First-principles data

crystal; case; method; remark; result
a-SiCN:H with 21 at.% H (modeled as Si46N32C26H28); reaction Si-H + HF → Si-F + H2 of one molecule with one Si-H bond, for one reaction site picked to give a low-energy transition state, where H bonded to 1 Si is displaced from Si bonded to 1 H, 2 N and 1 C, breaking a 1.47 Å bond; PBE0-D3(BJ) on r2SCAN+rVV10 geometries; "barely checked against measurements; the glass is a bond-switching model; other bonds change too; this glass's gap and easiest reactions may be those of defects; probably about 0.2 eV too low, to judge by coupled cluster on molecules; the highest of 3 saddles; the H passes by way of another atom; a higher saddle may lie on the way"; "transition-state energy (relative to the free gas and the empty glass) 0.62 eV; activation barrier (from the molecule's lowest state beside the bond) 0.71 eV"
bare Co(0001); "reaction Ru(tmm)(CO)3 → Ru(tmm)(CO)2* + CO* (Ru(tmm)(CO)3 = tricarbonyl(trimethylenemethane)ruthenium) at a full inhibitor layer of bis(dimethylamino)dimethylsilane (bound by SiMe2(NMe2)2 → SiC6H17N2* + ½ H2; 0.7 per nm²), 1.47 nm² cell"; rev-vdW-DF2//r2SCAN+rVV10; "not checked against measurements; from a constrained structure, not a true saddle"; "transition-state energy (relative to the separated reactants) -2.22 eV; shift of the transition-state energy by the inhibitor (inhibited less uninhibited surface, each at its best site) 0.18 eV"
amorphous Ta2O5 with 4.7 OH/nm²; "reaction [C4H9S]* + Ru(tmm)(CO)3 → [C4H9S]Ru(tmm)(CO)2* + CO (Ru(tmm)(CO)3 = tricarbonyl(trimethylenemethane)ruthenium) at a full inhibitor layer of butanethiol (bound by BuSH + OH* → C4H9S* + H2O; 3.1 per nm²), surface cell area 1.27 nm²"; optB88-vdW//r2SCAN+rVV10; "not checked against measurements; an unconfirmed saddle; one patch of a glass that a learned potential made; the slab has a lower form"; "transition-state energy (relative to the separated reactants) 1.02 eV; activation barrier (from the adsorbed state) 1.87 eV"
amorphous Al2O3 with 7.2 OH per nm²; "reaction O-H* + WF6 → O-WF5* + HF at a full inhibitor layer of bis(dimethylamino)dimethylsilane (bound by SiMe2(NMe2)2 + H* → SiC4H12N* + C2H7N; 1.8 per nm²), less one molecule per cell,, 1.11 nm² cell"; rev-vdW-DF2//r2SCAN+rVV10; "not checked against measurements; one patch of a glass that a learned potential made; the slab has a lower form"; "transition-state energy (relative to the separated reactants) -0.12 eV; activation barrier (from the adsorbed state) 0.65 eV; shift of the transition-state energy by the inhibitor (inhibited less uninhibited surface, each at its best site) 0.35 eV"
hydrogenated amorphous silicon carbonitride (SiCN:H) with 39% H (modelled as Si36N22C28H54); reaction Si-N + CH3OH → Si-OCH3 + H-N of one molecule with one Si-N bond, at one 1.77 Å bond picked for a low transition state, with the attacked Si bonded to 2 N and 2 C, and the leaving N to 1 H and 2 Si at angles of 116° and 118° to the bond; r2SCAN+rVV10; "barely checked against measurements; the glass is a bond-switching model; probably about 0.2 eV too low, to judge by coupled cluster on molecules; the attacked bond doesn't fully break"; "transition-state energy (relative to the free gas and the empty glass) 0.34 eV; activation barrier (from the molecule's lowest state beside the bond) 0.92 eV"
fluorosilicate glass (SiOF) with 7 atomic percent fluorine (model composition Si36F8O68); reaction Si-F + HCl → Si-Cl + HF of one molecule with one Si-F bond, one 1.58 Å bond chosen for a low-energy saddle point, first shell of the attacked Si: F at 1.58 Å and O at 1.61, 1.61 and 1.61 Å, first shell of the leaving F: 1 Si; r2SCAN+rVV10; "barely checked against measurements; the glass is a bond-switching model; probably about 0.2 eV too low, to judge by coupled cluster on molecules"; "transition-state energy (relative to the free gas and the empty glass) 1.44 eV; activation barrier (from the molecule's lowest state beside the bond) 1.84 eV"
clean (111) facet of Cu; "reaction RuO4 → RuO3* + O* at a full inhibitor layer of hexafluoroacetylacetone (enol) (bound by Hhfac → C5HO2F6* + ½ H2; 2.7 per nm²), less one molecule per cell,, surface cell area 1.48 nm²"; rev-vdW-DF2//r2SCAN+rVV10; "not checked against measurements; an unconfirmed saddle; the inhibitors move aside, over an unknown barrier"; "transition-state energy (relative to the separated reactants) -2.01 eV; activation barrier (from the adsorbed state) 0.62 eV; shift of the transition-state energy by the inhibitor (inhibited less uninhibited surface, each at its best site) -0.22 eV"
non-crystalline SiO2; reaction Si-O + NH3 → Si-NH2 + H-O of one molecule with one Si-O bond, breaking one 1.65 Å bond picked so that both TS and product lie low in energy, where the target Si has 4 bonds to O and the outgoing O has 2 to Si meeting at 157°; rev-vdW-DF2 on r2SCAN+rVV10 geometries; "barely checked against measurements; a learned potential made the glass; probably about 0.2 eV too low, to judge by coupled cluster on molecules"; "transition-state energy (relative to the free gas and the empty glass) 0.31 eV; activation barrier (from the molecule's lowest state beside the bond) 0.52 eV"
clean (0001) facet of Ru; "reaction [C2H3O2]* + Hf(NMe2)4 → NMe2* + [C2H3O2]Hf(NMe2)3* (Hf(NMe2)4 = tetrakis(dimethylamido)hafnium) at a full inhibitor layer of acetic acid (bound by AcOH → C2H3O2* + ½ H2; 7.6 per nm²), surface cell area 1.57 nm²"; rev-vdW-DF2//r2SCAN+rVV10; "not checked against measurements; from a constrained structure, not a true saddle; its electronic state is in doubt"; "transition-state energy (relative to the separated reactants) 4.78 eV; activation barrier (from the adsorbed state) 5.27 eV"
amorphous Si3N4, surface groups: 4.3 NH2/nm² + 4.3 NH/nm²; "reaction [C2H2N3]* + Hf(NMe2)4 → NMe2* + [C2H2N3]Hf(NMe2)3 (Hf(NMe2)4 = tetrakis(dimethylamido)hafnium) at a full inhibitor layer of 1,2,4-triazole (bound by triazole + NH2* → C2H2N3* + NH3; 3.4 per nm²), less one molecule per cell,, surface cell area 1.16 nm²"; HSE06-D3(BJ)//r2SCAN+rVV10; "not checked against measurements; its edge-sharing tetrahedra may be unusually reactive; one patch of a glass that a learned potential made; the slab has a lower form"; "transition-state energy (relative to the separated reactants) 0.75 eV; activation barrier (from the adsorbed state) 1.92 eV; reaction energy (from the separated reactants to the adsorbed products) -1.60 eV; reaction energy (from the separated reactants to the separated products) -0.75 eV"
clean (111) facet of Pt; "reaction HfCl4 → HfCl3* + Cl* at a full inhibitor layer of aniline (bound by aniline → aniline*; 1.8 per nm²), surface cell area 1.67 nm²"; optB88-vdW//r2SCAN+rVV10; "not checked against measurements; the top may be a constrained point on the way into the layer"; "transition-state energy (relative to the separated reactants) -0.87 eV; shift of the transition-state energy by the inhibitor (inhibited less uninhibited surface, each at its best site) 0.35 eV"
amorphous TiO2 with 4.1 OH/nm²; "reaction O-H* + Hf(NMe2)4 → O-Hf(NMe2)3* + HNMe2 (Hf(NMe2)4 = tetrakis(dimethylamido)hafnium) at a full inhibitor layer of trimethoxy(propyl)silane (bound by Si(nPr)(OMe)3 + H* → SiC5H13O2* + CH4O; 2.0 per nm²), surface cell area 1.46 nm²"; optB88-vdW//r2SCAN+rVV10; "not checked against measurements; from a constrained structure, not a true saddle; one patch of a glass that a learned potential made; other bonds change too; the top may be a constrained point on the way into the layer"; "transition-state energy (relative to the separated reactants) -0.62 eV; activation barrier (from the adsorbed state) 0.61 eV; shift of the transition-state energy by the inhibitor (inhibited less uninhibited surface, each at its best site) 1.55 eV"